First-principles data

[r²SCAN] MnIr₄CuGa₂ in P4/mmm, tetragonal: absolute value of the nuclear quadrupole coupling constant of copper = 0.977 MHz, highest ν_NQR(Cu) = 0.508 MHz
[r²SCAN] PbCdGeO5 in C2/c: absolute value of the nuclear quadrupole coupling constant of germanium = 14.2 MHz, highest ν_NQR(Ge) = 2.20 MHz
[r²SCAN] LaRuAsO in P4/nmm, tetragonal: absolute value of the nuclear quadrupole coupling constant of ruthenium = 48.4 MHz, highest ν_NQR(Ru) = 14.5 MHz, electric field gradient Vzz at As = -5.45 ×10²¹ V/m², asymmetry parameter of the electric field gradient at As = 0.00, absolute value of the nuclear quadrupole coupling constant of arsenic = 41.0 MHz, highest ν_NQR(As) = 20.5 MHz
[r²SCAN] V₂RuGe in Ama2, orthorhombic: absolute value of the nuclear quadrupole coupling constant of germanium = 10.3 MHz, highest ν_NQR(Ge) = 1.67 MHz